Simulation summary

r2SCAN meta-GGA run on ZnInGaO4 in R3m, La on In's site, ordered model, neutral finished: shortest La–O distance around La (×6) = 2.39 Å, La–O stretching force constant for the 6 nearest O neighbors = 4.1 eV/Å²